Simulation summary

- Sc3HfN4 (C2/m): G₀W₀@r2SCAN lifetime of electrons at 2 eV by G0W0 6.0 fs, inelastic mean free path of electrons at 2 eV by G0W0 4.6 nm, inelastic mean free path of electrons at 5 eV by G0W0 0.5 nm
- NbV2 (Fd-3m): G₀W₀@r2SCAN lifetime of electrons at 2 eV by G0W0 7.9 fs, inelastic mean free path of electrons at 2 eV by G0W0 1.7 nm, inelastic mean free path of electrons at 5 eV by G0W0 0.5 nm, lifetime of holes at 2 eV by G0W0 2.5 fs, inelastic mean free path of holes at 2 eV by G0W0 0.6 nm
- In4Ga3Al (I4/mmm), start: r²SCAN: G₀W₀@r2SCAN lifetime of electrons at 2 eV by G0W0 13.7 fs, inelastic mean free path of electrons at 2 eV by G0W0 20.4 nm, lifetime of holes at 2 eV by G0W0 10.8 fs, inelastic mean free path of holes at 2 eV by G0W0 15.1 nm, inelastic mean free path of electrons at 5 eV by G0W0 3.6 nm
- YSb (#63), start: r²SCAN: G₀W₀@r2SCAN lifetime of electrons at 2 eV by G0W0 10.1 fs, inelastic mean free path of electrons at 2 eV by G0W0 4.2 nm, lifetime of holes at 2 eV by G0W0 9.2 fs, inelastic mean free path of holes at 2 eV by G0W0 3.8 nm, inelastic mean free path of electrons at 5 eV by G0W0 1.0 nm
- NaBi (#123): G₀W₀@r2SCAN lifetime of electrons at 2 eV by G0W0 6.4 fs, inelastic mean free path of electrons at 2 eV by G0W0 7.8 nm, inelastic mean free path of electrons at 5 eV by G0W0 2.6 nm, lifetime of holes at 2 eV by G0W0 3.7 fs, inelastic mean free path of holes at 2 eV by G0W0 3.7 nm
- Cu₂Ge₂AsP₃ (#31), start: r²SCAN: G₀W₀@r2SCAN lifetime of electrons at 2 eV by G0W0 16.2 fs, inelastic mean free path of electrons at 2 eV by G0W0 7.5 nm, lifetime of holes at 2 eV by G0W0 3.1 fs, inelastic mean free path of holes at 2 eV by G0W0 0.9 nm, inelastic mean free path of electrons at 5 eV by G0W0 1.3 nm
- PdIn (Pm-3m): G₀W₀@r2SCAN lifetime of electrons at 2 eV by G0W0 16.4 fs, inelastic mean free path of electrons at 2 eV by G0W0 15.3 nm, inelastic mean free path of electrons at 5 eV by G0W0 4.5 nm, lifetime of holes at 2 eV by G0W0 12.3 fs, inelastic mean free path of holes at 2 eV by G0W0 6.7 nm
- HgGeTe (#156): G₀W₀@r2SCAN lifetime of electrons at 2 eV by G0W0 8.2 fs, inelastic mean free path of electrons at 2 eV by G0W0 8.0 nm, inelastic mean free path of electrons at 5 eV by G0W0 2.2 nm, lifetime of holes at 2 eV by G0W0 10.8 fs, inelastic mean free path of holes at 2 eV by G0W0 8.1 nm
- CuAu₂Zn₃ (#164): G₀W₀@r2SCAN lifetime of electrons at 2 eV by G0W0 21.1 fs, inelastic mean free path of electrons at 2 eV by G0W0 22.4 nm, inelastic mean free path of electrons at 5 eV by G0W0 5.3 nm, lifetime of holes at 2 eV by G0W0 16.1 fs, inelastic mean free path of holes at 2 eV by G0W0 11.6 nm
- Ta5AlGe2 (I4/mcm), start: r²SCAN: G₀W₀@r2SCAN lifetime of electrons at 2 eV by G0W0 12.3 fs, inelastic mean free path of electrons at 2 eV by G0W0 3.6 nm, lifetime of holes at 2 eV by G0W0 12.0 fs, inelastic mean free path of holes at 2 eV by G0W0 1.9 nm, inelastic mean free path of electrons at 5 eV by G0W0 0.6 nm
- Ti4Mo3 (R-3), start: r²SCAN: G₀W₀@r2SCAN lifetime of electrons at 2 eV by G0W0 5.8 fs, inelastic mean free path of electrons at 2 eV by G0W0 1.7 nm, lifetime of holes at 2 eV by G0W0 3.5 fs, inelastic mean free path of holes at 2 eV by G0W0 0.6 nm, inelastic mean free path of electrons at 5 eV by G0W0 0.6 nm
- Zr₄CN₃ (#139), start: r²SCAN: G₀W₀@r2SCAN lifetime of electrons at 2 eV by G0W0 8.8 fs, inelastic mean free path of electrons at 2 eV by G0W0 7.4 nm, lifetime of holes at 2 eV by G0W0 11.1 fs, inelastic mean free path of holes at 2 eV by G0W0 7.0 nm, inelastic mean free path of electrons at 5 eV by G0W0 1.2 nm
- GaB₂ (#191): G₀W₀@r2SCAN lifetime of electrons at 2 eV by G0W0 17.7 fs, inelastic mean free path of electrons at 2 eV by G0W0 27.7 nm, inelastic mean free path of electrons at 5 eV by G0W0 5.2 nm, lifetime of holes at 2 eV by G0W0 18.5 fs, inelastic mean free path of holes at 2 eV by G0W0 24.6 nm
- ScTaB₄ (#191): G₀W₀@r2SCAN lifetime of electrons at 2 eV by G0W0 19.7 fs, inelastic mean free path of electrons at 2 eV by G0W0 12.0 nm, inelastic mean free path of electrons at 5 eV by G0W0 1.5 nm, lifetime of holes at 2 eV by G0W0 19.1 fs, inelastic mean free path of holes at 2 eV by G0W0 11.2 nm
- Al₃Ge (#51), start: r²SCAN: G₀W₀@r2SCAN lifetime of electrons at 2 eV by G0W0 13.3 fs, inelastic mean free path of electrons at 2 eV by G0W0 9.8 nm, lifetime of holes at 2 eV by G0W0 10.9 fs, inelastic mean free path of holes at 2 eV by G0W0 8.5 nm, inelastic mean free path of electrons at 5 eV by G0W0 2.2 nm
- Lu₃S₄ (#65), start: r²SCAN: G₀W₀@r2SCAN lifetime of electrons at 2 eV by G0W0 4.3 fs, inelastic mean free path of electrons at 2 eV by G0W0 2.3 nm, inelastic mean free path of electrons at 5 eV by G0W0 0.7 nm
- MgWC2 (R-3m): G₀W₀@r2SCAN lifetime of electrons at 2 eV by G0W0 9.5 fs, inelastic mean free path of electrons at 2 eV by G0W0 3.5 nm, inelastic mean free path of electrons at 5 eV by G0W0 1.9 nm, lifetime of holes at 2 eV by G0W0 5.0 fs, inelastic mean free path of holes at 2 eV by G0W0 3.0 nm
- MoON (#109): G₀W₀@r2SCAN lifetime of electrons at 2 eV by G0W0 1.8 fs, inelastic mean free path of electrons at 2 eV by G0W0 0.5 nm, inelastic mean free path of electrons at 5 eV by G0W0 0.4 nm
- ordered Ga₀.₂Al₀.₈ (#139): G₀W₀@r2SCAN lifetime of electrons at 2 eV by G0W0 14.7 fs, inelastic mean free path of electrons at 2 eV by G0W0 22.9 nm, inelastic mean free path of electrons at 5 eV by G0W0 4.7 nm, lifetime of holes at 2 eV by G0W0 12.0 fs, inelastic mean free path of holes at 2 eV by G0W0 17.1 nm
- Mg₂AlC (#166): G₀W₀@r2SCAN lifetime of electrons at 2 eV by G0W0 7.2 fs, inelastic mean free path of electrons at 2 eV by G0W0 5.5 nm, inelastic mean free path of electrons at 5 eV by G0W0 1.7 nm, lifetime of holes at 2 eV by G0W0 9.4 fs, inelastic mean free path of holes at 2 eV by G0W0 5.2 nm
- PdAu3H (P4/nmm), start: r²SCAN: G₀W₀@r2SCAN lifetime of electrons at 2 eV by G0W0 14.2 fs, inelastic mean free path of electrons at 2 eV by G0W0 16.9 nm, lifetime of holes at 2 eV by G0W0 14.9 fs, inelastic mean free path of holes at 2 eV by G0W0 4.0 nm, inelastic mean free path of electrons at 5 eV by G0W0 2.8 nm
- Mg2SnN (Pbcm), start: r²SCAN: G₀W₀@r2SCAN lifetime of electrons at 2 eV by G0W0 8.6 fs, inelastic mean free path of electrons at 2 eV by G0W0 10.4 nm, lifetime of holes at 2 eV by G0W0 5.1 fs, inelastic mean free path of holes at 2 eV by G0W0 2.1 nm, inelastic mean free path of electrons at 5 eV by G0W0 2.1 nm
- Ti₃MoC₃ (#63): G₀W₀@r2SCAN lifetime of electrons at 2 eV by G0W0 7.9 fs, inelastic mean free path of electrons at 2 eV by G0W0 2.1 nm, inelastic mean free path of electrons at 5 eV by G0W0 0.5 nm, lifetime of holes at 2 eV by G0W0 9.2 fs, inelastic mean free path of holes at 2 eV by G0W0 2.3 nm
- Sn₄Sb₃ (#166), start: r²SCAN: G₀W₀@r2SCAN lifetime of electrons at 2 eV by G0W0 10.8 fs, inelastic mean free path of electrons at 2 eV by G0W0 16.1 nm, lifetime of holes at 2 eV by G0W0 7.7 fs, inelastic mean free path of holes at 2 eV by G0W0 7.5 nm, inelastic mean free path of electrons at 5 eV by G0W0 2.9 nm
- Fe3Pd (Fm-3m), start: r²SCAN: G₀W₀@r2SCAN lifetime of electrons at 2 eV by G0W0 2.8 fs, inelastic mean free path of electrons at 2 eV by G0W0 0.7 nm, lifetime of holes at 2 eV by G0W0 8.1 fs, inelastic mean free path of holes at 2 eV by G0W0 2.0 nm, inelastic mean free path of electrons at 5 eV by G0W0 0.9 nm, ratio of majority to minority electrons' paths at 2 eV by G0W0 46.2
- PdTe₂ (#62), start: r²SCAN: G₀W₀@r2SCAN lifetime of electrons at 2 eV by G0W0 4.6 fs, inelastic mean free path of electrons at 2 eV by G0W0 2.0 nm, lifetime of holes at 2 eV by G0W0 7.5 fs, inelastic mean free path of holes at 2 eV by G0W0 3.1 nm, inelastic mean free path of electrons at 5 eV by G0W0 2.1 nm
- NiAl₄ (#74), start: r²SCAN: G₀W₀@r2SCAN lifetime of electrons at 2 eV by G0W0 12.1 fs, inelastic mean free path of electrons at 2 eV by G0W0 10.7 nm, lifetime of holes at 2 eV by G0W0 17.2 fs, inelastic mean free path of holes at 2 eV by G0W0 7.0 nm, inelastic mean free path of electrons at 5 eV by G0W0 2.5 nm
- ScHf₂TaC₄ (#166), start: r²SCAN: G₀W₀@r2SCAN lifetime of electrons at 2 eV by G0W0 14.7 fs, inelastic mean free path of electrons at 2 eV by G0W0 8.5 nm, lifetime of holes at 2 eV by G0W0 6.5 fs, inelastic mean free path of holes at 2 eV by G0W0 1.7 nm, inelastic mean free path of electrons at 5 eV by G0W0 2.0 nm
- TiWC₂ (#194): G₀W₀@r2SCAN lifetime of electrons at 2 eV by G0W0 12.5 fs, inelastic mean free path of electrons at 2 eV by G0W0 4.3 nm, inelastic mean free path of electrons at 5 eV by G0W0 1.0 nm, lifetime of holes at 2 eV by G0W0 14.0 fs, inelastic mean free path of holes at 2 eV by G0W0 8.2 nm
- B2 RuAl (#221): G₀W₀@r2SCAN lifetime of electrons at 2 eV by G0W0 6.7 fs, inelastic mean free path of electrons at 2 eV by G0W0 3.5 nm, inelastic mean free path of electrons at 5 eV by G0W0 2.2 nm, lifetime of holes at 2 eV by G0W0 2.1 fs, inelastic mean free path of holes at 2 eV by G0W0 0.7 nm
- InGa3Al3 (I4mm): G₀W₀@r2SCAN lifetime of electrons at 2 eV by G0W0 12.2 fs, inelastic mean free path of electrons at 2 eV by G0W0 17.1 nm, inelastic mean free path of electrons at 5 eV by G0W0 3.5 nm, lifetime of holes at 2 eV by G0W0 10.6 fs, inelastic mean free path of holes at 2 eV by G0W0 13.6 nm
- Al₂Si (#71): G₀W₀@r2SCAN lifetime of electrons at 2 eV by G0W0 15.4 fs, inelastic mean free path of electrons at 2 eV by G0W0 25.9 nm, inelastic mean free path of electrons at 5 eV by G0W0 4.2 nm, lifetime of holes at 2 eV by G0W0 12.1 fs, inelastic mean free path of holes at 2 eV by G0W0 17.6 nm